Calculations on Co at the Σ7 (111) twist grain boundary in fcc Cu (0.86 solute atoms per nm²) with RPBE (remark: the same calculation in r2SCAN missed its lab check; the solute's site lies off the boundary plane) yield a minimum segregation energy over all sites, relative to the most stable bulk Cu site (negative if bound) of 0.00 eV.